| compound | space group | functional | result |
|---|---|---|---|
| CaYZnAl | P4mm, No. 99 | r²SCAN | shortest Y–Zn bond length 3.06 Å; shortest Y–Al bond length 3.13 Å; shortest Ca–Zn bond length 3.17 Å |
| Mg2HfPd3 | Cmmm, No. 65 | r²SCAN | shortest Mg–Pd bond length 2.75 Å; shortest Hf–Pd bond length 2.76 Å |
| K3AgCo2Br8 | P-3m1, No. 164 | r2SCAN+U+rVV10 | shortest Co–Br bond length 2.35 Å; shortest Ag–Br bond length 2.79 Å; shortest K–Br bond length 3.11 Å |
| BaYScO4 | Pnma, No. 62 | r²SCAN | shortest Sc–O bond length 1.94 Å; shortest Y–O bond length 2.24 Å; shortest Ba–O bond length 2.65 Å |